DFT results

SOGGA run on GaGeMg2 (010) surface [P21/m, No. 11], 7.9 Å film (remark: doubtful: it includes the strain energy of another functional's geometry) finished: surface energy σ = 0.95 J/m²
hybrid DFT (HSE06) run on Al2CuGaHf3Rh2 (010) surface [Amm2, No. 38], 18.5 Å film (remark: doubtful: it includes the strain energy of another functional's geometry) finished: surface energy σ = 2.33 J/m²
hybrid DFT (HSE06) run on AuGaS2 (11-20) surface [R-3m, No. 166], 7.2 Å film finished: surface energy σ = 0.04 J/m²
hybrid DFT (HSE06) run on Mn3Ni2 (110) surface [P4/mmm, No. 123], 7.8 Å film (remark: doubtful: it includes the strain energy of another functional's geometry) finished: surface energy σ = 1.71 J/m²
r2SCAN+rVV10 run on AsMo2S2 (010) surface [P21/m, No. 11], 9.5 Å film finished: surface energy σ = 1.48 J/m²
DFT (PBEsol) run on MoMn2Al [P4/mmm], (110) surface, 6.2 Å film (remark: doubtful) finished: surface energy σ = 2.56 J/m²
DFT (LDA) run on Ga3N2P (100) surface [Imm2, No. 44], 5.1 Å film (remark: doubtful: it includes the strain energy of another functional's geometry) finished: surface energy σ = 1.38 J/m²
hybrid DFT (HSE06) run on HfMgSc2 (10-10) surface [R-3m, No. 166], 9.2 Å film (remark: doubtful: it includes the strain energy of another functional's geometry) finished: surface energy σ = 1.36 J/m²
DFT (PBEsol) run on CoNi3Pt3 (010) surface [Imm2, No. 44], 5.4 Å film finished: surface energy σ = 2.45 J/m²
r2SCAN+rVV10 run on Cr2CoB2 [P4/mbm], (101) surface, 9.1 Å film (remark: doubtful: it includes the strain energy of another functional's geometry) finished: surface energy σ = 3.68 J/m²
DFT (r2SCAN) run on AsFrNa2S4 (100) surface [I-42m, No. 121], 10.8 Å film finished: surface energy σ = 0.27 J/m²
DFT (PBEsol) run on AgCl6CuTl2 (100) surface [I4/mmm, No. 139], 6.9 Å film finished: surface energy σ = 0.21 J/m²